CuIn2Sn2 (space group C2/c), (010) surface, 11.5 Å film | DFT-HSE06 (remark: doubtful: it includes the strain energy of another functional's geometry) | E_surf 0.35 J/m²
Cu₂Ag₆Fe (space group Fmmm) | MACE-MPA-0 (machine-learned potential) | average volume per atom 16.2 Å³/atom
ZnSn₄MgO₆ (space group Cm), sheet, 2L | r2SCAN+D3(BJ) (remark: doubtful) | reciprocal of the direction-averaged inverse hole effective mass 1.448 m_e
AlBAs2 (space group P-4m2) | DFT-PBEsol | calculated largest Eg near the Fermi energy 0.402 eV | calculated energy separation between the highest filled and lowest empty states 0.402 eV
AgMgSr, (100) film, approximately 8 Å thick, indexed in the ordered unit cell, with Au on the outermost Ag sites | DFT (LDA) | D(E) averaged from about 0.2 eV below to about 0.2 eV above EF 0.529 states/eV per atom
gunningite (H₂ZnSO₅), neutral S vacancy (VS), 36-atom cell, chemical potentials of the pure elements | DFT-PBEsol | E_f 13.93 eV
alpha-quartz SiO₂, (0001) surface, 5.5 Å thin film | DFT (LDA) | E_vac − E_VBM 8.27 eV; vs experiment: SiO2 (amorphous): ionisation energy = 9.4 eV
AuRuTi₂ (space group P4/mmm), (110) surface, 4.3 Å thin film | r2SCAN+SOC | D(E) averaged from about 0.2 eV below to about 0.2 eV above EF 1.028 states/eV per atom
Ni₄Fe₅Mn (space group Pmmm) | DFT-HSE06 | D(E) averaged from about 0.4 eV below to about 0.4 eV above EF 0.316 states/eV per atom | spin polarization near the Fermi level -37.42 % | max. atomic spin moment ms 3.835 Bohr magnetons
W₃TaSe₆Te₂ (space group P6̄m2) | DFT (LDA) | D(E) averaged from about 0.4 eV below to about 0.4 eV above EF 0.215 states/eV per atom
CoIn5 (space group I4/mcm), (100) surface, 3.5 Å film | DFT-r2SCAN (remark: doubtful: it includes the strain energy of another functional's geometry) | E_surf 0.61 J/m²
Mo₂Nb₂S₃Se₅ (space group P3m1), Sb on the Se site (SbSe) (site 2 of 5), 1 in every 15 substituted | rVV10 | ΔE_sub 1.72 eV
CrTiCl₆, sheet | DFT-PBEsol (remark: doubtful: the gap is so narrow that the bands may be crossed or inverted) | calculated bandgap energy 0.08 eV
KRb₄H₅ (space group R3̄m), (112̄0) surface, 8.3 Å thin film | DFT-r2SCAN | E_vac − E_VBM 3.39 eV
Sn₂NbZrTe₂Se₆ (space group Pm) | BEEF-vdW | calculated bandgap energy 0.00 eV
Ir₉Ti₂Sc (space group P4/mmm) | DFT-r2SCAN | heat of formation -0.74 eV/atom